Simulation summary

According to r²SCAN+rVV10//rev-vdW-DF2, adsorbed SiBr2 on silicon-terminated MoSi2(10-11) (hexagonal polymorph) (remark: the same calculation in rev-vdW-DF2 missed its lab check on binding energies; some starts fell apart, so it may be short-lived) has a ΔG of adsorption at 200 °C and a pressure of 10 Pa, harmonic adsorbate model of -1.43 eV, a ΔG of adsorption at 300 °C and a pressure of 10 Pa, harmonic adsorbate model of -1.17 eV and a ΔG of adsorption at 400 °C and a pressure of 10 Pa, harmonic adsorbate model of -0.91 eV. According to RPBE//rev-vdW-DF2, CH2NH adsorbed on Si-terminated tetragonal WSi2(112) (remark: the same calculation in rev-vdW-DF2 missed its lab check on binding energies) has a ΔG of adsorption at 200 °C and a pressure of 10 Pa, harmonic adsorbate model of 0.13 eV, a ΔG of adsorption at 300 °C and a pressure of 10 Pa, harmonic adsorbate model of 0.40 eV and a ΔG of adsorption at 400 °C and a pressure of 10 Pa, harmonic adsorbate model of 0.66 eV. According to r²SCAN+rVV10//rev-vdW-DF2, adsorbed AlBr on Al/Sc-terminated Al3Sc(111) (remark: the same calculation in rev-vdW-DF2 missed its lab check on binding energies) has a ΔG of adsorption at 200 °C and a pressure of 10 Pa, harmonic adsorbate model of -1.35 eV, a ΔG of adsorption at 300 °C and a pressure of 10 Pa, harmonic adsorbate model of -1.11 eV and a ΔG of adsorption at 400 °C and a pressure of 10 Pa, harmonic adsorbate model of -0.87 eV. According to rev-vdW-DF2, RhCl(PF3)2* on Rh(111) (remark: this method missed its lab check on binding energies) has a ΔG of adsorption at 200 °C and a pressure of 10 Pa, harmonic adsorbate model of -1.89 eV, a ΔG of adsorption at 300 °C and a pressure of 10 Pa, harmonic adsorbate model of -1.60 eV and a ΔG of adsorption at 400 °C and a pressure of 10 Pa, harmonic adsorbate model of -1.31 eV. At the rev-vdW-DF2 level, atomic Br adsorbed on Si/Ti-terminated C54-TiSi2(131) (axes a < b < c) (remark: this method missed its lab check on binding energies) shows a ΔG of adsorption at 200 °C and a pressure of 10 Pa, harmonic adsorbate model of -2.80 eV, a ΔG of adsorption at 300 °C and a pressure of 10 Pa, harmonic adsorbate model of -2.60 eV and a ΔG of adsorption at 400 °C and a pressure of 10 Pa, harmonic adsorbate model of -2.40 eV. According to r²SCAN+rVV10//rev-vdW-DF2, SiH3N(CH3)2* on Mo(321) (remark: the same calculation in rev-vdW-DF2 missed its lab check on binding energies; some starts fell apart, so it may be short-lived) has a ΔG of adsorption at 200 °C and a pressure of 10 Pa, harmonic adsorbate model of -1.94 eV, a ΔG of adsorption at 300 °C and a pressure of 10 Pa, harmonic adsorbate model of -1.64 eV and a ΔG of adsorption at 400 °C and a pressure of 10 Pa, harmonic adsorbate model of -1.35 eV. According to rev-vdW-DF2, CH3NH2 adsorbed on Ru(0001) (remark: this method missed its lab check on binding energies) has a ΔG of adsorption at 200 °C and a pressure of 10 Pa, harmonic adsorbate model of -0.12 eV, a ΔG of adsorption at 300 °C and a pressure of 10 Pa, harmonic adsorbate model of 0.12 eV and a ΔG of adsorption at 400 °C and a pressure of 10 Pa, harmonic adsorbate model of 0.36 eV. According to optB88-vdW//rev-vdW-DF2, Si3H8 adsorbed on Ni/Si-terminated NiSi(111) (remark: the same calculation in rev-vdW-DF2 missed its lab check on binding energies; some starts fell apart, so it may be short-lived) has a ΔG of adsorption at 200 °C and a pressure of 10 Pa, harmonic adsorbate model of 0.56 eV, a ΔG of adsorption at 300 °C and a pressure of 10 Pa, harmonic adsorbate model of 0.80 eV and a ΔG of adsorption at 400 °C and a pressure of 10 Pa, harmonic adsorbate model of 1.05 eV. According to optB88-vdW//rev-vdW-DF2, atomic Br adsorbed on N-terminated ε-TaN(10-11) (remark: the same calculation in rev-vdW-DF2 missed its lab check on binding energies) has a ΔG of adsorption at 200 °C and a pressure of 10 Pa, harmonic adsorbate model of -3.33 eV, a ΔG of adsorption at 300 °C and a pressure of 10 Pa, harmonic adsorbate model of -3.13 eV and a ΔG of adsorption at 400 °C and a pressure of 10 Pa, harmonic adsorbate model of -2.93 eV. At the rev-vdW-DF2 level, CH3C(CH2)OH* on Co(0001) (remark: this method missed its lab check on binding energies) shows a ΔG of adsorption at 200 °C and a pressure of 10 Pa, harmonic adsorbate model of 0.16 eV, a ΔG of adsorption at 300 °C and a pressure of 10 Pa, harmonic adsorbate model of 0.44 eV and a ΔG of adsorption at 400 °C and a pressure of 10 Pa, harmonic adsorbate model of 0.71 eV. At the rev-vdW-DF2 level, AlH3(N(CH3)3) adsorbate on the Al-terminated (100) surface of RuAl (remark: this method missed its lab check on binding energies) shows a ΔG of adsorption at 200 °C and a pressure of 10 Pa, harmonic adsorbate model of -0.69 eV, a ΔG of adsorption at 300 °C and a pressure of 10 Pa, harmonic adsorbate model of -0.40 eV and a ΔG of adsorption at 400 °C and a pressure of 10 Pa, harmonic adsorbate model of -0.12 eV. At the optB88-vdW//rev-vdW-DF2 level, SiCl2I2 on the silicon-terminated PtSi(011) surface, Miller index referred to axes b < a < c (remark: the same calculation in rev-vdW-DF2 missed its lab check on binding energies; a pose with a barely broken bond is lower; some starts fell apart, so it may be short-lived) shows a ΔG of adsorption at 200 °C and a pressure of 10 Pa, harmonic adsorbate model of 0.62 eV, a ΔG of adsorption at 300 °C and a pressure of 10 Pa, harmonic adsorbate model of 0.89 eV and a ΔG of adsorption at 400 °C and a pressure of 10 Pa, harmonic adsorbate model of 1.15 eV. According to rev-vdW-DF2, CH2CHCHCH2 on Al-terminated θ-CuAl2(001) (remark: this method missed its lab check on binding energies) has a ΔG of adsorption at 200 °C and a pressure of 10 Pa, harmonic adsorbate model of -0.42 eV, a ΔG of adsorption at 300 °C and a pressure of 10 Pa, harmonic adsorbate model of -0.12 eV and a ΔG of adsorption at 400 °C and a pressure of 10 Pa, harmonic adsorbate model of 0.17 eV. At the rev-vdW-DF2 level, CH3NC(CH3)NCH2 on the Ru/Si-terminated CsCl-type RuSi(110) surface (remark: this method missed its lab check on binding energies) shows a ΔG of adsorption at 200 °C and a pressure of 10 Pa, harmonic adsorbate model of -0.85 eV, a ΔG of adsorption at 300 °C and a pressure of 10 Pa, harmonic adsorbate model of -0.54 eV and a ΔG of adsorption at 400 °C and a pressure of 10 Pa, harmonic adsorbate model of -0.23 eV. At the RPBE//rev-vdW-DF2 level, NH3 adsorbed on Si-terminated NbSi2(10-12) (remark: the same calculation in rev-vdW-DF2 missed its lab check on binding energies) shows a ΔG of adsorption at 200 °C and a pressure of 10 Pa, harmonic adsorbate model of 0.72 eV, a ΔG of adsorption at 300 °C and a pressure of 10 Pa, harmonic adsorbate model of 0.95 eV and a ΔG of adsorption at 400 °C and a pressure of 10 Pa, harmonic adsorbate model of 1.17 eV. At the rev-vdW-DF2 level, SiClI3 adsorbed on the (110) facet of Mo5Si3 with Si as the terminating layer (remark: this method missed its lab check on binding energies; some starts fell apart, so it may be short-lived) shows a ΔG of adsorption at 200 °C and a pressure of 10 Pa, harmonic adsorbate model of -1.12 eV, a ΔG of adsorption at 300 °C and a pressure of 10 Pa, harmonic adsorbate model of -0.84 eV and a ΔG of adsorption at 400 °C and a pressure of 10 Pa, harmonic adsorbate model of -0.57 eV. According to rev-vdW-DF2, an AlCl3 adsorbate on γ-phase TiAl(110) with Al termination (remark: this method missed its lab check on binding energies) has a ΔG of adsorption at 200 °C and a pressure of 10 Pa, harmonic adsorbate model of -0.75 eV, a ΔG of adsorption at 300 °C and a pressure of 10 Pa, harmonic adsorbate model of -0.50 eV and a ΔG of adsorption at 400 °C and a pressure of 10 Pa, harmonic adsorbate model of -0.25 eV. At the optB88-vdW//rev-vdW-DF2 level, adsorbed HN(CH3)2 on Co/Si-terminated CoSi2(110) (remark: the same calculation in rev-vdW-DF2 missed its lab check on binding energies) shows a ΔG of adsorption at 200 °C and a pressure of 10 Pa, harmonic adsorbate model of 0.04 eV, a ΔG of adsorption at 300 °C and a pressure of 10 Pa, harmonic adsorbate model of 0.30 eV and a ΔG of adsorption at 400 °C and a pressure of 10 Pa, harmonic adsorbate model of 0.55 eV. At the RPBE//rev-vdW-DF2 level, CH3NH2 adsorbed on Co/Si-terminated CoSi(100) (remark: the same calculation in rev-vdW-DF2 missed its lab check on binding energies) shows a ΔG of adsorption at 200 °C and a pressure of 10 Pa, harmonic adsorbate model of 0.46 eV, a ΔG of adsorption at 300 °C and a pressure of 10 Pa, harmonic adsorbate model of 0.71 eV and a ΔG of adsorption at 400 °C and a pressure of 10 Pa, harmonic adsorbate model of 0.95 eV. According to rev-vdW-DF2, (CH3)3CNH2* on Ni(111) (remark: this method missed its lab check on binding energies) has a ΔG of adsorption at 200 °C and a pressure of 10 Pa, harmonic adsorbate model of 0.08 eV, a ΔG of adsorption at 300 °C and a pressure of 10 Pa, harmonic adsorbate model of 0.34 eV and a ΔG of adsorption at 400 °C and a pressure of 10 Pa, harmonic adsorbate model of 0.60 eV. According to optB88-vdW//rev-vdW-DF2, CH3OH adsorbed on the (110) facet of Mo3Si with Si as the terminating layer (remark: the same calculation in rev-vdW-DF2 missed its lab check on binding energies) has a ΔG of adsorption at 200 °C and a pressure of 10 Pa, harmonic adsorbate model of 0.45 eV, a ΔG of adsorption at 300 °C and a pressure of 10 Pa, harmonic adsorbate model of 0.69 eV and a ΔG of adsorption at 400 °C and a pressure of 10 Pa, harmonic adsorbate model of 0.93 eV. At the rev-vdW-DF2 level, CH2NH adsorbed on Al/Co-terminated CoAl(110) (remark: this method missed its lab check on binding energies) shows a ΔG of adsorption at 200 °C and a pressure of 10 Pa, harmonic adsorbate model of -0.69 eV, a ΔG of adsorption at 300 °C and a pressure of 10 Pa, harmonic adsorbate model of -0.41 eV and a ΔG of adsorption at 400 °C and a pressure of 10 Pa, harmonic adsorbate model of -0.13 eV. According to optB88-vdW//rev-vdW-DF2, HN(CH3)2* on the Ni-terminated δ-Ni2Si(100) surface (axes b < a < c) (remark: the same calculation in rev-vdW-DF2 missed its lab check on binding energies) has a ΔG of adsorption at 200 °C and a pressure of 10 Pa, harmonic adsorbate model of -0.27 eV, a ΔG of adsorption at 300 °C and a pressure of 10 Pa, harmonic adsorbate model of -0.02 eV and a ΔG of adsorption at 400 °C and a pressure of 10 Pa, harmonic adsorbate model of 0.23 eV. At the rev-vdW-DF2 level, IrO2* on Ir(211) (remark: this method missed its lab check on binding energies) shows a ΔG of adsorption at 200 °C and a pressure of 10 Pa, harmonic adsorbate model of -3.93 eV, a ΔG of adsorption at 300 °C and a pressure of 10 Pa, harmonic adsorbate model of -3.64 eV and a ΔG of adsorption at 400 °C and a pressure of 10 Pa, harmonic adsorbate model of -3.35 eV.